{"formula": "4H-SiC (0001) bearing a single OH on each uppermost Si atom", "case": "ordered monolayer of the silanetriol C11H26O4Si (O-H* + R-Si(OH)3 → O-Si(OH)2R* + H2O, R = 11-hydroxyundecyl), molecular coverage 4.07 nm⁻², 1 per periodic cell", "xc": "rev-vdW-DF2", "remark": "this kind of calculation missed its lab check; on the hexagonally stacked one of this polytype's two terraces; such tilts were far too large; the silanes aren't cross-linked", "tilt angle of the tails relative to the surface normal [degrees]": 44}
{"formula": "(110) face of bare copper", "case": "ordered monolayer of the phosphonic acid C10H6F17O3P (R-PO(OH)2 → RPO3H* + ½ H2, R = 1H,1H,2H,2H-perfluorodecyl), molecular coverage 2.79 nm⁻², 1 per periodic cell", "xc": "rev-vdW-DF2", "remark": "this kind of calculation missed its lab check; such tilts were far too large", "tilt angle of the tails relative to the surface normal [degrees]": 48}